Crystal  Symmetry  System  Method  Theoretical Eg [eV]
ordered Sc₀.₅Ga₀.₅N  P2/m, #10  -  r2SCAN+D3(BJ)-ATM  1.68
PdNiGa₂  P4/mmm, #123  -  HISS  0.00
Sr₃PbO₄  Amm2, #38  (100) plane strained biaxially by +1.5%  HISS  3.13
ordered Sc₁.₅In₀.₅YN₃  Pmmm, #47  -  HSE06  1.52